Simulation summary

At the ωB97M-V/SMD//B3LYP-D4 level, aqueous Si–C hydrolysis by H2O in SiC or SiCO modeled as a SiF3-CH2Si(OH)3 cluster (extra explicit H2O: 3, medium: pure water, mechanism: associative) (remark: this method missed its lab check; no saddle was found, so a constrained structure stands in for it) shows an electronic energy of the Si–O bond-forming first transition state with respect to the separated reactants of -30.7 kJ mol⁻¹.